DFT results

Sr2PdCuAs2(11-20) in P-6m2, #187, 4.2 Å film
functional: r2SCAN+rVV10
surface energy: 1.11 J/m2

alpha-Po(001), 9.9 Å film
functional: HSE
remark: doubtful: it includes the strain energy of another functional's geometry
surface energy: 0.14 J/m2

LaIrIn2(001) in Cmcm, #63, 16.3 Å film
functional: GGA-PBEsol
surface energy: 1.19 J/m2

Mn2FeCo(11-20) in R3m, #160, 3.6 Å film
functional: MEAM (force field)
surface energy: 1.87 J/m2

MnFeAl2(110) in Fm-3m, #225, 8.2 Å film
functional: GGA-PBEsol
surface energy: 1.97 J/m2

Ag2CdSiSSe3 in Cm, (010) surface, 4.1 Å film
functional: HSE
surface energy: 0.31 J/m2

IrNi5Zn4 in P4/mmm, (101) surface, 10.4 Å film
functional: r²SCAN
surface energy: 2.11 J/m2

MgTiAu4 in P4/mmm, (110) surface, 9.6 Å film
functional: r2SCAN+SOC
remark: doubtful: it includes the strain energy of another functional's geometry
surface energy: 1.12 J/m2

PdAg5(100) in Cmmm, #65, 6.1 Å film
functional: EAM (force field)
surface energy: 1.06 J/m2

Mg3VRh4(110) in P4/mmm, #123, 4.3 Å film
functional: PBEsol+SOC
remark: doubtful: it includes the strain energy of another functional's geometry
surface energy: 1.71 J/m2

TiWNi2Si2(100) in P21/m, #11, 12.1 Å film
functional: SevenNet-0 (machine-learned potential)
surface energy: 2.27 J/m2

Al5NP3As(010) in Imm2, #44, 7.5 Å film
functional: r²SCAN
remark: doubtful: it includes the strain energy of another functional's geometry
surface energy: 0.92 J/m2

MgLa2Y in C2/m, (100) surface, 13.1 Å film
functional: HSE
remark: doubtful: it includes the strain energy of another functional's geometry
surface energy: 0.80 J/m2

WC-type TaN(11-20), 8.8 Å film
functional: r2SCAN+rVV10
remark: doubtful: it includes the strain energy of another functional's geometry
surface energy: 3.80 J/m2

Ti3Rh2Pd(110) in P4/mmm, #123, 4.1 Å film
functional: MS1
remark: doubtful: it includes the strain energy of another functional's geometry
surface energy: 1.95 J/m2

SrSeO3 in P21/m, (100) surface, 8.4 Å film
functional: HSE
remark: doubtful: it includes the strain energy of another functional's geometry
surface energy: 0.58 J/m2

AuSn2Sb in R3m, (11-20) surface, 6.2 Å film
functional: HSEsol
remark: doubtful: it includes the strain energy of another functional's geometry
surface energy: 0.46 J/m2

ordered Zr0.2Ti0.8Fe(110) in P4/mmm, #123, 4.2 Å film
functional: r²SCAN
remark: doubtful
surface energy: 2.04 J/m2

Rb2SrSnTe4(001) in I-42m, #121, 11.9 Å film
functional: LDA
remark: doubtful: it includes the strain energy of another functional's geometry
surface energy: 0.51 J/m2

MgSnF6(11-20) in R-3, #148, 10.6 Å film
functional: r²SCAN
surface energy: 0.84 J/m2

Nb8V2Mo(100) in C2/m, #12, 7.5 Å film
functional: MACE-MPA-0 (machine-learned potential)
surface energy: 2.27 J/m2

ScTeSe(010) in Cmcm, #63, 7.2 Å film
functional: HSE
remark: doubtful: it includes the strain energy of another functional's geometry
surface energy: 0.78 J/m2

Ga4Se3Te3 in Cm, (010) surface, 4.0 Å film
functional: WC
remark: doubtful: it includes the strain energy of another functional's geometry
surface energy: 0.33 J/m2

La6RhCo2(11-20) in P-31m, #162, 13.9 Å film
functional: HSE
remark: doubtful: it includes the strain energy of another functional's geometry
surface energy: 0.85 J/m2